Simulation summary

the aqueous cleavage of the Ge-S bond of GeH2(OH)-SGeH3 (a cluster model of GeS2) by acid hydrolysis with H3O⁺, 3 further explicit waters, etchant at 1 mol/L, direct path with no adduct; ωB97M-V/SMD//B3LYP-D4 (remark: this method missed its lab check; probably too high, as the hydronium must stay beside the bond); free energy of activation ΔG_act (25 °C, max. rise from reactants or any prior minimum): 104.6 kJ/mol; log10 k (Eyring, per bond, k in s⁻¹, 25 °C, 1 M etchant): -5.5; log_10 of the second-order transition-state theory rate constant per bond in M⁻¹ s⁻¹ (25 °C, dilute limit): -5.5
the gas-phase dissociative electron attachment e⁻ + NiF → Ni⁻ + F; B2GP-PLYP-D3(BJ)//ωB97X-D3(BJ) (remark: not checked against measurements); thermochemical threshold at 0 K: 3.33 eV
gas-phase dissociative ionization e⁻ + B(NMe3) → B + NMe3⁺ + 2 e⁻; ωB97M-V//ωB97X-D3(BJ) (remark: not checked against measurements); thermochemical threshold at 0 K: 8.63 eV
the gas-phase reaction SnCl4(NCMe) → SnCl4 + MeCN, NCMe: acetonitrile; PBE0-D3(BJ) (remark: not checked against measurements); ΔH_diss(298 K) of the bond: 24.5 kJ/mol; entropy of reaction at 298 K and 1 bar: 129 J/(mol K)
gas-phase reaction Ru(chd)(CO)2 + B(OH)(OSiH3)2 → RuH(OB(OSiH3)2)(chd)(CO)2, second reactant: a molecular model of boron's hydroxyl; surface modeled: silica; chd: 1,3-cyclohexadiene; PBE0-D3(BJ)//ωB97X-D3(BJ) (remark: not checked against measurements; a species has a lower, rearranged form; the path may end in a higher isomer of the product); ΔH_rxn at 298 K: -16.7 kJ/mol
non-crystalline In-Zn oxide of metal composition In:Zn = 1:2, In atom (bonded to 6 O; 3.63 Å from the defect) at interstitial H (charge -1; as a hydroxyl; nearest metals Zn at 2.4 Å, Zn at 2.5 Å, In at 2.6 Å, In at 2.6 Å and In at 2.8 Å); HSE06 on r2SCAN geometries (remark: such values missed their lab check, which had only other elements; a learned potential made the glass; it may ionize in a larger cell; metals trap two of the electrons, and in HSE06 such forms are almost never as stable as charge +1; includes a lasting rearrangement of the glass); ¹¹⁵In C_Q: -149 MHz
O vacancy near the amorphous SiO2/amorphous InGaZnO4 interface (model 2), 1.8 Å into the amorphous SiO2 from interface 1, total charge +1, reaction: among the atoms of Si-H-Si, a step that breaks In-O, In-O, Zn-O, O-Si and Si-H and forms In-O, In-O, Si-Si and O-H; r²SCAN (remark: one path at one site in one model; a more direct path may be much lower; more than one step, with one saddle converged; the products have a lower arrangement; only H's modes are counted; not checked against measurements); ZPE correction to the forward barrier (H): -0.087 eV; ΔZPE of the forward barrier for D: -0.062 eV; zero-point vibrational energy correction to the reverse activation barrier, ordinary hydrogen (¹H): -0.157 eV; zero-point energy correction to the reverse barrier for deuterium: -0.111 eV; ZPE correction to ΔE_rxn with ordinary hydrogen (protium): 0.070 eV; change in reaction energy due to zero-point energy, deuterated: 0.049 eV
(NH2 + H)/AlN(10-10) at full coverage (one NH2 atop each surface Al, one H atop each surface N), band of the Si-N stretch of NH bonded to Al and Si (mixed with the skeletal bend at Si bonded to three C and N; bend of NH bonded to three Al; one mode per cell) at the reacting site after the step N-H* + SiMe3(NMe2) → N-SiMe3* + HNMe2, slab model with a cell area of 0.9 nm²; PBEsol (remark: the product may have lower forms); average bond length for the stretching mode: 1.746 Å